Within r2SCAN+U shifted to the HSE06 gap, orthorhombic CdZnNi2F8 (Cmmm, no. 65) is found to have a refractive index at long wavelengths of 1.54, an electronic permittivity of 2.37, a refractive index at 589 nm of 1.55, a birefringence at long wavelengths of 0.031, a birefringence at 589 nm of 0.032 and a Abbe number of 68.
Within r2SCAN shifted to the HSE06 gap, monoclinic FrAl5S8 (C2/m, no. 12) is found to have a refractive index at long wavelengths of 2.39, an electronic permittivity of 5.72, a refractive index at 589 nm of 2.49, a birefringence at long wavelengths of 0.037, a birefringence at 589 nm of 0.047 and a Abbe number of 19.